Simulation summary

Calculations on Ta2Nb5 (space group R-3m) with r2SCAN yield a Ta 5d electron count per atom (filled states) of 3.9, an EF-referenced center of mass of the occupied Ta 5d partial DOS of -1.70 eV, a Nb 4d electron count per atom (filled states) of 4.3 and an EF-referenced center of mass of the occupied Nb 4d partial DOS of -1.65 eV.